LAK predicts that ordered In0.4Al0.6As (R3m, rhombohedral) (under biaxial strain of +2% in the (0001) plane) has an electron effective mass m* of 0.08 m0.

DFT-PBE gives AgAlSSe (Cc, monoclinic) an electron effective mass m* of 0.17 m0.

DFT-PBEsol predicts that PbSe2O5 (P21/c) (remark: doubtful) has an electron effective mass m* of 1.85 m0.

DFT-PBEsol gives ordered W0.75Mo0.25Se1.5Te0.5 (Pmm2, orthorhombic) (+2% uniaxial strain parallel to [001]) (remark: doubtful: the k-points may have missed a band edge, or a crossing of bands) an electron effective mass m* of 0.62 m0.